Computed values

amorphous Si60B40 oxynitride with 48% N by r2SCAN with HSE06's shift (remark: a learned potential made the glass) -> calculated Tauc gap 4.93 eV, refractive index at 633 nm 1.714
amorphous B41Si40Ti19 oxide by r2SCAN with HSE06's shift (remark: a learned potential made the glass) -> calculated Tauc gap 5.07 eV, refractive index at 633 nm 1.614